Simulation summary

GePtTe (P2_13), at 600 K by r2SCAN -> lattice thermal conductivity κ_L 7.1 W/m·K, lattice thermal conductivity without isotope scattering 7.1 W/m·K, polycrystalline lattice thermal conductivity (100 nm grain size) 4.3 W/m·K, lattice contribution to the thermal diffusivity 3.6 mm²/s, C_V 1.97 MJ/(m³ K), heat-capacity-weighted anharmonic linewidth (% of frequency) 0.78